Calculated properties

r2SCAN on r2SCAN+rVV10 geometries gives a surface Ni atom (bonded to 4 Si, and to Si of the adsorbate; level with the adsorbate-free surface's top heavy atom) beside reacted Si2Cl6 (split into Cl4Si2 (on Ni and Si) and 2 × Cl (on Si)) on clean (010) face of orthorhombic NiSi (Pnma, shortest axis b) (surface coverage 0.89 nm⁻²) (remark: the thin slab distorts; the surface is metastable, as it has a lower form; other products may be lower) a net Bader charge of the nickel atom in the ground state of -0.76 e and an atoms-in-molecules (AIM) charge on Ni with the core vacancy present and its charge counted of -0.32 e.
r2SCAN on r2SCAN+rVV10 geometries gives a Ni atom (bonded to 4 C, and to 2 Ni and 2 Al of the surface) of intact adsorbed Ni(CO)4 on clean NiAl(110) slab (surface coverage 1.08 nm⁻²) (remark: partly dissociated, with a bond stretched by over 18%; at best metastable, as a reacted form is lower) a net Bader charge of the nickel atom in the ground state of 0.09 e, an atoms-in-molecules (AIM) charge on Ni with the core vacancy present and its charge counted of 0.33 e and a screening electrons gained by the adsorbate with the core hole (Bader count, which overstates charge transfer) of 0.69.